* tris(silyl)amine on bare GaN(10-10), coverage 1.01 per nm², reacted: split into Si3NH7 (on N) and 2 × H (on Ga), 2 Si-H bonds opened: rev-vdW-DF2//r2SCAN+rVV10 (remark: not checked against measurements; other products may be lower) reactive adsorption energy from the gas (negative if exothermic) -4.81 eV